DFT results

- InTi2O5 [C2/m], gap: HSE06, wavelength: 250, period: 100, width: 30, height: 150: Meep, on r²SCAN with the gap of HSE06 wire-grid polarizer extinction ratio at 250 nm 33.8 dB, optical transmission through the wire-grid polarizer (WGP) at 250 nm 44 %